r2SCAN gives HfZrCl8 (P2) (remark: doubtful: it includes the strain energy of another functional's geometry) a mixing enthalpy with respect to P2/c HfCl4 and P2/c ZrCl4 of -0.197 meV per atom.